Formula, Space group, Case, expt., Functional, Remark, Result
ZnAlBTe₄, "I4̄, no. 82", -, -, LDA, doubtful, hole mass (harmonic mean over directions) 0.655 m_e
zinc-blende GaN, F-43m, +2.25% uniaxial strain along [111], "unstrained GaN (cubic, F-43m): band gap 3.3 eV", HSE06, -, theoretical band gap 2.82 eV
InGaS₂Se, "Cmc2₁, no. 36", -2.25% uniaxial strain along [010], -, LDA, -, volume 22.1 Å³/atom
Ge2S2SeTe, P3m1, -, -, optB88-vdW, -, bulk modulus 38 GPa
W-Pd-Ni compound WPdNi₂, "I4̄m2, no. 119", -, -, LDA, -, density of states within about 0.2 eV of the Fermi level 0.633 states/eV per atom; mean Fermi velocity 3.423 10⁵ m/s
RhPt2Sn, P4/mmm, -1.2% uniaxial strain along [110], -, rev-vdW-DF2, -, density of states within about 0.2 eV of the Fermi level 0.626 states/eV per atom; mean Fermi velocity 3.008 10⁵ m/s
strontium tin iodide (Sr₂SnI₆), "C2/m, no. 12", -, -, PET-OMat-S+D3(BJ) (machine-learned potential), -, shear modulus (Hill average) 6.09 GPa; Young's modulus (Hill average) 15.73 GPa; Poisson's ratio (Hill average) 0.292
sodium strontium tin chloride (Na₂SrSnCl₆), "R3, no. 146", -, -, r2SCAN+rVV10, -, mean electron effective mass 1.27 m_e
Ga₂Al₂N₃As, "P3m1, no. 156", at 10 GPa, -, r2SCAN, -, lowest optical phonon at the zone centre (negative if imaginary) 41.92 cm⁻¹
Li2GeS3, Imm2, -, -, mBJ, -, hole mass (harmonic mean over directions) 1.287 m_e
FrCsAgScCl₆, "F4̄3m, no. 216", -, -, PBEsol, -, formation energy -1.83 eV/atom
rubidium potassium aluminum fluoride (RbKAlF₅), "Pmmm, no. 47", -, -, r2SCAN+D3(BJ), -, formation energy -3.54 eV/atom
WMo3Se4Te4, P3m1, +1.12% shear strain between [1-100] and [11-20], -, rVV10, without LO-TO splitting, highest zone-center phonon frequency 318 cm-1
Hf-Rh-Pt-Au compound HfRhPtAu, "Pmmm, no. 47", -, -, HSE06, -, theoretical band gap 0.00 eV
chalcopyrite AgAlTe₂, -, -1.6% uniaxial strain along [110], -, HLE16, -, mean electronic relative permittivity 6.212; long-wavelength refractive index (mean over directions) 2.492
potassium tantalum oxide (KTaO₃), "R3̄, no. 148", -, "KTaO3 (perovskite, Pm-3m): band gap 3.5 eV", DD-r2SCANH, -, theoretical band gap 7.69 eV